The reaction O-H* + Mo(PhEt)2 → O-Mo(PhEt)(PhEt·H)* (Mo(PhEt)2 = bis(ethylbenzene)molybdenum) at a full inhibitor layer of (dimethylamino)trimethylsilane (bound by SiMe3(NMe2) + H* → SiC3H9* + C2H7N; 2.7 per nm²), less one molecule per cell, on a-Al2O3 (7.2 OH/nm²) (in-plane cell area 1.11 nm²) was studied in rev-vdW-DF2//r2SCAN+rVV10 (remark: not checked against measurements; crowded by its periodic images; one patch of a glass that a learned potential made; the slab has a lower form), where its surface reaction barrier starting from the adsorbed state equals 1.72 eV.

the gas-phase reaction Se(OH) → Se + OH was studied in PBE0-D3(BJ), where its Se-L bond length in the reactant (L = leaving ligand, bound through O) equals 1.774 Å, its total Wiberg-Mayer bond index to the leaving ligand equals 1.10, its relaxed force constant of the breaking bond equals 412 N/m, its Q_Bader(L), L = leaving ligand, reactant geometry equals -0.43 e and its bond snapping energy (electronic, unrelaxed fragments) equals 293 kJ mol⁻¹.

gaseous WOF4(NHMe2) (name: (dimethylamine)tetrafluorooxotungsten) was studied in ωB97M-V without VV10//ωB97X-D3(BJ) (remark: not checked against measurements), where its average static electronic dipole polarizability equals 11.8 Å³.

Within HSE06 ΔSCF on r2SCAN+rVV10 geometries, a C atom (in C5H7O2; bonded to H and 2 C) of reacted acetylacetone (enol) (split into C5H7O2 (on Zr) and H (on O)) on bare monoclinic ZrO2(-111) (coverage 0.75 per nm²) (remark: its lab check passed, but had no case like this; other products may be lower) is found to have an EB(C 1s) (adsorbate-free surface E_vac = 0, calibrated to one experimental line) of 289.39 eV.

Within transition-state theory on rev-vdW-DF2//r2SCAN+rVV10, the reaction O-H* + AlEt3 → O-AlEt2* + C2H6 (first ligand exchange) on amorphous HfO2 with 6.7 OH per nm² (1.19 nm² cell) (remark: r2SCAN+rVV10 missed its lab check on barriers; one patch of a glass that a learned potential made) is found to have a log10 of the rate constant in s⁻¹ from the adsorbed state at 100 °C of 8.2, a log10 of the rate constant in s⁻¹ from the adsorbed state at 200 °C of 9.0, a log10 of the rate constant in s⁻¹ from the adsorbed state at 300 °C of 9.5 and a log10 of the rate constant in s⁻¹ from the adsorbed state at 400 °C of 9.9.

Within RPBE, substitutional Zn on the Ni site at the Σ3 (112)[1-10] symmetric tilt grain boundary of CsCl-type NiAl (one segregated atom for every 0.80 nm² of boundary) (remark: not checked against measurements) is found to have a min E_seg vs. substitutional solute in bulk NiAl (E_seg < 0: segregation favored) of -0.32 eV.

the aqueous etch step in which H2F3⁻ breaks the Si-O bond of the Si(CH3)3-OSi(OH)3 cluster (a model for a silylated oxide or low-k layer) (reactants plus 3 explicit H2O, etchant conc. 1 M, direct non-adduct route) was studied in r2SCAN-D4/SMD//B3LYP-D4 (remark: this method missed its lab check), where its relative Gibbs energy of the pre-reactive complex (25 °C, separated reactants as zero) equals 0.6 kJ mol⁻¹, its G_rel of the TS (Si–F formation + Si–O scission + 2 H transfers, 25 °C, zero at isolated reactants) equals 73.5 kJ mol⁻¹ and its relative Gibbs energy of the post-reaction complex (25 °C, separated reactants as zero) equals 0.8 kJ mol⁻¹.

The band of the rock of CH3 bonded to N (mixed with the Hf-N stretch of N bonded to two C and Hf; the 3rd highest in wavenumber of 3 such; one mode per cell) at the reacting site after the step N-H* + Hf(NMe2)4 → N-Hf(NMe2)3* + HNMe2 on AlN(10-10), with one NH2 on each top Al and one H on each top N (0.9 nm² cell) was studied in r2SCAN+rVV10 (remark: noisy force constants; the product may have lower forms), where its portion of the band attributable to the stated motion equals 41 %.

Within r2SCAN+rVV10, the reaction [C4H9O3P]H* + RuO4 → [C4H9O3P]ORuO2(OH)* at a full inhibitor layer of butylphosphonic acid (bound by BuPO3H2 + OH* → PC4H10O3* + H2O; 0.7 per nm²) on methyl-functionalized amorphous SiO2 (model of SiOCH) with 2.8 Si-CH3/nm² and 1.4 OH/nm² (in-plane cell area 1.45 nm²) (remark: not checked against measurements; one patch of a glass that a learned potential made; the slab may have a lower form) is found to have a transition-state level, with the zero of energy at the separated reactants of 0.62 eV, a surface reaction barrier starting from the adsorbed state of 1.05 eV and a ΔE, separated reactants → adsorbed products of -1.52 eV.

Li_{Ca} in fluorite calcium difluoride was studied in DD-RSH-CAM (remark: the carriers may be the host's own; a charge may not be stable; the host's gap may be too wide; this method missed its lab check), where its (0/+1) CTL above the VBM equals 3.37 eV and its (0/+1) CTL below the CBM equals 9.98 eV.

Within HSE06, palladium atom replacing tellurium in a free-standing 2H-MoTe2 monolayer is found to have a thermodynamically stable charge state with the Fermi level at mid-gap of 0.00 e, a highest thermodynamically stable charge state of 0.00 e and a lowest stable charge state of -1 e.

Within B3LYP-D4/C-PCM, the first intermediate in the aqueous cleavage of the Ge-Ge bond of GeH2(GeH3)-GeH3 (a cluster model of germanium) by NH3 (3 further explicit waters, etchant at 1 mol/L, direct path with no adduct; at this point: with the bond broken and a new group on the center) is found to have a Ge–Ge distance to the leaving group of 4.395 Å, a Ge–N bond distance (new bond) of 1.969 Å and an angle of the new bond relative to the bond to the leaving group of 92 °.